DFT results

Q: What does r2SCANh give for DyO₄N (Pcca) (remark: 4f moments left out)?
A: The net spin moment is 0.00 Bohr magnetons per atom.

Task: estimate the DFT-r2SCAN result for Ca₅GeSi₂ (I4/mcm).
Answer: net spin moment 0.00 Bohr magnetons per atom

Q: What does r2SCANh give for huntite-type YGa₃B₄O₁₂?
A: The net spin moment is 0.00 Bohr magnetons per atom.

Q: What does DFT-r2SCAN give for SrV2O6 (Pnma)?
A: The net spin moment is 0.00 Bohr magnetons per atom.

Q: What does r2SCAN+U give for Nb₂Cr₂O₁₁ (R-3m)?
A: The net spin moment is 0.00 Bohr magnetons per atom.

Task: estimate the r2SCAN+rVV10 result for Pd₅Te₂ (C2/m).
Answer: net spin moment 0.00 Bohr magnetons per atom

Task: estimate the rev-vdW-DF2 result for NdPr₂Si₄ (Immm) (remark: 4f moments left out).
Answer: net spin moment 0.00 Bohr magnetons per atom

Q: What does HSE06+D3 give for InHgCuTe₃ (Cc)?
A: The net spin moment is 0.00 Bohr magnetons per atom.

Q: What does r2SCAN+rVV10 give for MgTm₂Se₄ (Fd-3m) (remark: 4f moments left out)?
A: The net spin moment is 0.00 Bohr magnetons per atom.

Task: estimate the r2SCANh result for scheelite-type MoSrO₄ (I4₁/a).
Answer: net spin moment 0.00 Bohr magnetons per atom

Q: What does DFT-HSE06 give for Fe₃Li₂F₈ (P-1)?
A: The net spin moment is 0.31 Bohr magnetons per atom.

Q: What does DFT-r2SCAN give for WC-type TaN?
A: The net spin moment is 0.00 Bohr magnetons per atom.

Task: estimate the DFT-PBEsol result for Lu3Sc (P63/mmc).
Answer: net spin moment 0.00 Bohr magnetons per atom

Q: What does DFT-r2SCAN give for V3N2 (R-3c)?
A: The net spin moment is 0.00 Bohr magnetons per atom.

Task: estimate the r2SCAN+rVV10 result for Cd8Te7S (P-42m).
Answer: net spin moment 0.00 Bohr magnetons per atom

Q: What does DFT-r2SCAN give for Zr₄Mg₂O (C2/m)?
A: The net spin moment is 0.00 Bohr magnetons per atom.